First-principles data

[GGA-PBEsol] TaVC2 (P4/mmm): electronic density of states near the Fermi level (within about 0.2 eV) = 0.491 states/eV per atom, ⟨vF⟩ = 5.310 10⁵ m/s, Voigt–Reuss–Hill shear modulus = 228.8 GPa, Young's modulus (Voigt–Reuss–Hill average) = 557.0 GPa, second-order elastic constant C11 = 632.6 GPa, second-order elastic constant C12 = 235.5 GPa
[SevenNet-l3i5 (machine-learned potential)] NiPt (Pm-3m): V/N = 13 A^3/atom
[GGA-PBEsol] ordered Cs₀.₅Li₀.₅CuCl₃ (I4̄m2), pressurized to 1.5 GPa: V/N = 22 A^3/atom
[MEAM (force field)] Pd₄Ni₃ (R3̄m): second-order elastic constant C44 = 52.25 GPa